{"compound": "amorphous InGaZnO4 (cooled at 270 K/ps)", "system": "O atom (bonded to 1 In, 1 Ga and 1 Zn; 2.67 Å from the defect) at an O vacancy (charge +2; the missing O was bonded to 2 In and 2 Zn; nearest metals In at 2.2 Å, In at 2.4 Å, Zn at 2.7 Å, Zn at 2.9 Å and Zn at 3.1 Å)", "method": "r²SCAN", "remark": "such values missed their lab check; a learned potential made the glass", "quadrupole coupling C_Q of ¹⁷O [MHz]": 5.97, "field-gradient asymmetry η": 0.46}
{"compound": "α-cristobalite SiO2(101) with 4.9 single silanols per nm²", "system": "reaction O-Hf(MeCp)2(OMe)* + H2O → O-Hf(MeCp)2(OH)* + MeOH (co-reactant's ligand exchange; following O-H* + Hf(MeCp)2Me(OMe) → O-Hf(MeCp)2(OMe)* + CH4; the grafted Hf is bonded to one O of the surface), 1.63 nm² cell", "method": "r2SCAN+rVV10", "length of the new Hf-O bond in the product [Å]": 2.06, "length of the new H-O bond in the product [Å]": 0.98}
{"compound": "Y- and W-codoped o-Hf0.5Zr0.5O2 (Pca2₁), Y at 12.5% and W at 6.25% of the cation sublattice", "system": "0 GPa, Hf13Zr13Y4W2O64 quasirandom supercell, single configuration", "method": "PBEsol", "remark": "not checked against measurements", "lattice constant a [Å]": 5.274, "lattice constant b [Å]": 5.064, "lattice constant c [Å]": 5.086}
{"compound": "metal-insulator-metal stack (monoclinic HfO2(010), Mo(110) electrodes, O excess of 5.6 atoms/nm²)", "system": "Mo atom (bonded to 10 Mo at 2.58 to 3.21 Å and 2 Hf at 3.18 to 3.65 Å; 2.0 Å from the defect's centre; in the electrode's outer plane) at an O vacancy (1.9 Å into the monoclinic HfO2(010) from the electrode's outer plane) in a stack", "method": "LAK ΔSCF on r2SCAN geometries", "remark": "atoms' shifts narrowly missed their lab check; one small model of the interface", "core-level Mo 3d5/2 binding energy (from the Fermi level, calibrated to one measured line) [eV]": 227.75, "core-level Mo 3d binding-energy shift (relative to the mean line inside the electrode without the defect) [eV]": -0.43}
{"compound": "single Ti-for-Si substitution 5.0 Å under the mixed Ni–Si termination of NiSi(010)", "system": "lattice constants ordered b < a < c", "method": "rev-vdW-DF2", "height of Ti above the clean surface's top atoms [Å]": -4.88, "displacement of Ti from the lattice site [Å]": 0.27, "distance from Ti to the nearest Ni [Å]": 2.35, "distance from Ti to the nearest Si [Å]": 2.73, "Bader charge of Ti [e]": 1.29, "largest displacement of a host atom [Å]": 0.33}
{"compound": "gas-phase reaction GeI4 + NH3 → GeI3(NH2) + HI", "method": "ωB97M(2)//PBE0-D3(BJ)", "remark": "not checked against measurements", "reaction enthalpy at 298 K [kJ/mol]": 62.0}
{"compound": "surface reaction NH_ad → H_ad + N_ad on Rh(111) in the presence of 13.9 preadsorbed F per nm²", "system": "1.01 nm² of surface per periodic cell", "method": "optB88-vdW//rev-vdW-DF2", "remark": "the same calculation in rev-vdW-DF2 missed its lab check on clean surfaces' barriers", "activation barrier from the adsorbed reactant [eV]": 2.04, "energy of the transition state less that on the clean surface, both relative to the gas [eV]": 2.32}
{"compound": "amorphous Al2O3 surface bearing 7.2 OH groups per nm²", "system": "reaction O-H* + Ru(C6H6)(chd) → O-Ru(C6H6)(chd·H)* (Ru(C6H6)(chd) = (benzene)(1,3-cyclohexadiene)ruthenium), cell footprint 1.11 nm²", "method": "HSE06-D3(BJ)//r2SCAN+rVV10", "remark": "not checked against measurements; one patch of a glass that a learned potential made; other bonds change too; the slab has a lower form", "reaction energy (from the separated reactants to the adsorbed products) [eV]": -0.83}
{"compound": "first transition state in the aqueous oxidation of the Ge-Sn bond of GeF3-SnH3 (a cluster model of GeSn) by H2O2", "system": "3 further explicit waters, etchant at 1 mol/L, multistep oxidation; at this point: Sn-O forms", "method": "B3LYP-D4/C-PCM", "remark": "the vibrations don't confirm a saddle", "Ge-Sn distance (bond to the leaving group) [Å]": 2.679, "magnitude of the imaginary frequency [cm-1]": 26}
{"compound": "Ti at the Σ5 (210)[001] symmetric tilt grain boundary in fcc Ir", "system": "one solute atom per 0.83 nm²", "method": "RPBE", "remark": "only its sign in r2SCAN was checked against measurements; the fracture surfaces are metastable", "Rice-Wang change in the work of separation per solute atom (negative if embrittling) (solute at its most stable site on either fracture surface) [eV]": -0.16}
{"compound": "an isolated pair of neutral Be and Sr atoms", "system": "lowest electronic state found, relative to the separate atoms", "method": "scalar-relativistic MP2", "remark": "not checked against measurements; less sure, as one determinant describes the pair poorly", "interaction energy (1.2 Å apart) [eV]": 20.89, "interaction energy (1.3 Å apart) [eV]": 15.07, "interaction energy (1.4 Å apart) [eV]": 11.24, "interaction energy (1.5 Å apart) [eV]": 8.670, "interaction energy (1.6 Å apart) [eV]": 6.898, "interaction energy (1.8 Å apart) [eV]": 4.672}
{"compound": "amorphous In-Zn oxide (In:Zn = 1:5)", "system": "H atom (of a hydroxyl; nearest O at 0.996 and 1.63 Å; its O has Zn at 1.95 Å (which has 4 O), In at 2.23 Å (5 O)) at interstitial H (charge -1; as a hydroxyl; nearest metals Zn at 2.4 Å, Zn at 2.5 Å, In at 2.6 Å, Zn at 2.7 Å and In at 2.9 Å)", "method": "r²SCAN", "remark": "such values missed their lab check, which had only other elements; a learned potential made the glass; it may ionize in a larger cell; metals trap two of the electrons, and in HSE06 such forms are almost never as stable as charge +1", "quadrupole coupling C_Q of ²H [MHz]": 0.199, "field-gradient asymmetry η": 0.09}
{"compound": "amorphous form of Ga2O3", "system": "O atom (bonded to 3 Ga at 1.87 to 1.95 Å), quenched, defect-free, sample ID 2", "method": "r2SCAN with semicore states", "remark": "such values missed their lab check; a learned potential made the glass", "quadrupole coupling C_Q of ¹⁷O [MHz]": 5.59}
{"compound": "free pair of neutral chlorine and scandium atoms", "system": "lowest state found, impact parameter b = 0, vs. Ecm", "method": "scalar-relativistic MP2", "remark": "not checked against measurements", "distance of closest approach (at 1000 eV) [Å]": 0.4622, "distance of closest approach (at 3000 eV) [Å]": 0.3012}
{"compound": "Ti-terminated C49 TiSi2(010) / 8 O atoms per nm² / Si2-terminated C49 TiSi2(010) junction", "system": "bottom-up layer sequence, 0° between close-packed rows", "method": "RPBE", "remark": "the same calculation in r2SCAN missed its lab check; an idealized interface; the parted faces rebuild; a lower structure may exist", "work of separation (at the weakest cut) [J/m²]": 0.87}
{"compound": "N on O's site in amorphous In-Ga-Zn oxide (In:Ga:Zn = 1:2:1)", "system": "at an O site originally bonded to Zn at 1.99 Å, In at 2.16 Å, Ga at 2.18 Å, In at 2.23 Å, Fermi level at the conduction band minimum, against ½N2 and ½O2", "method": "r²SCAN", "remark": "a learned potential made the glass; not checked against measurements, and a related check on crystals missed; one site in one model", "formation energy (charge -1) [eV]": 4.19}
{"compound": "a 6-atom Ti cluster on bare TaC(100)", "system": "lowest form found, unreacted with the surface", "method": "r2SCAN+rVV10", "remark": "this method missed its lab check; its magnetic state differs between methods", "binding energy per atom against isolated adatoms (positive if bound) [eV]": 1.00, "energy to detach one atom as an isolated adatom [eV]": 1.56, "energy per atom relative to the bulk metal [eV]": 0.31, "binding energy per atom against free atoms (positive if bound) [eV]": 4.56, "energy to split into adsorbed clusters of 4 and 2 atoms [eV]": 1.51, "energy to split into adsorbed clusters of 3 and 3 atoms [eV]": 2.41}
{"compound": "In-Ga-Zn oxide (amorphous, 5:1:3 metal atomic ratio)", "system": "O atom (bonded to 3 In and 1 Zn; 3.58 Å from the defect) at an O vacancy holding two H (charge 0; as two H on metals; the missing O was bonded to 2 In and 1 Zn; nearest metals In at 2.1 Å, In at 2.1 Å, Zn at 2.2 Å, In at 3.2 Å and Zn at 3.2 Å)", "method": "LAK on r2SCAN geometries", "remark": "such values missed their lab check; a learned potential made the glass", "quadrupole coupling C_Q of ¹⁷O [MHz]": -1.11}
{"compound": "bilayer of MoSSe (S-Mo-Se from the bottom) on WSe2 in AbA AcA stacking", "system": "anion positions in capital letters, lowest plane first, strained to remove the lattice mismatch", "method": "HSE06-D3(BJ) on r2SCAN+rVV10 geometries", "remark": "not checked against measurements; sensitive to the layer spacing, which this method didn't relax", "energy relative to AbA BaB stacking [meV per unit cell]": 127.94}
{"compound": "GaN (gallium nitride)", "system": "K atom occupying a Ga lattice site (K_Ga), [defect] = 1×10²⁰ cm⁻³, q = -2, ignoring scattering from mobile carriers", "method": "PBEsol (partly with r2SCAN force constants) + T-matrix and Boltzmann transport", "remark": "the same calculation in r2SCAN missed its lab check on dopants that give free carriers; the defect's scattering is probably a little low", "mean phonon-defect scattering rate from the force-constant change alone (1 THz) [ns⁻¹]": 0.38, "mean phonon-defect scattering rate from the force-constant change alone (1.5 THz) [ns⁻¹]": 2.6, "mean phonon-defect scattering rate from the force-constant change alone (2 THz) [ns⁻¹]": 25, "mean phonon-defect scattering rate from the force-constant change alone (3 THz) [ns⁻¹]": 110, "mean phonon-defect scattering rate from the force-constant change alone (4 THz) [ns⁻¹]": 77, "mean phonon-defect scattering rate from the force-constant change alone (6 THz) [ns⁻¹]": 71}
{"compound": "Cu2O(100) with 5.6 bridging OH per 100 Å² (model for the native oxide on copper)", "system": "reaction Ru(chd)(CO)3 → Ru(chd)(CO)2* + CO (Ru(chd)(CO)3 = tricarbonyl(1,3-cyclohexadiene)ruthenium), cell footprint 1.43 nm²", "method": "r2SCAN+rVV10", "Ru-O distance at the transition state (a bond that the reaction forms) [Å]": 2.84, "Ru-C distance at the transition state (a bond that the reaction breaks) [Å]": 3.03, "lower bound on the transition state's imaginary frequency [cm-1]": 48, "zero-point correction to the transition-state energy (relative to the separated reactants) [eV]": -0.02}
{"compound": "F-covered Si(100) at 6.8 F atoms/nm², starting from the clean p(2×2) buckled-dimer surface", "system": "removal of one surface atom as SiF2(g), simulation cell with a 1.18 nm² cross-section parallel to the surface", "method": "rev-vdW-DF2//r2SCAN+rVV10", "remark": "not checked against measurements; an upper bound", "removal energy (at the easiest site found, with any ligands taken from the surface) [eV]": 4.12}
{"compound": "bixbyite-type Y2O3(111) with 6.2 HCl per nm² adsorbed on the clean surface", "system": "removal of one surface atom as H2O(g), simulation cell with a 1.94 nm² cross-section parallel to the surface", "method": "rev-vdW-DF2//r2SCAN+rVV10", "remark": "not checked against measurements; a rebuilt layer, which a real surface needn't reach; an upper bound", "removal energy (at the easiest site found, with any ligands taken from the surface) [eV]": 0.72}
{"compound": "dissociation of an isolated ZrOBr molecule into ZrO and Br⁻ upon capture of a free electron", "method": "ωB97M-V//ωB97X-D3(BJ)", "remark": "not checked against measurements; a ground state's spin is unsure; spin-contaminated", "thermochemical threshold energy at 0 K [eV]": 0.86}